At the ωB97M-V//ωB97X-D3(BJ) level, the gas-phase dissociative electron attachment e⁻ + MgCp(SiMe3) → MgCp⁻ + SiMe3 (remark: not checked against measurements) shows a thermochemical threshold at 0 K of 1.55 eV. At the ωB97M-V//ωB97X-D3(BJ) level, the gas-phase dissociative ionization e⁻ + SbH2(NHtBu) → SbH2⁺ + NHtBu + 2 e⁻ (remark: not checked against measurements) shows a thermochemical threshold at 0 K of 10.95 eV. At the r2SCAN-D4//ωB97X-D3(BJ) level, the gas-phase dissociative electron attachment e⁻ + CoCp(SMe2) → CoCp⁻ + Me2S (remark: not checked against measurements; a structure keeps a stray imaginary mode) shows a thermochemical threshold at 0 K of 0.72 eV. At the r2SCAN-D4//ωB97X-D3(BJ) level, the gas-phase dissociative ionization e⁻ + Ti(CH2Ph)Cl3 → Ti(CH2Ph)Cl2⁺ (rearranged) + Cl + 2 e⁻ (remark: not checked against measurements) shows a thermochemical threshold at 0 K of 10.71 eV.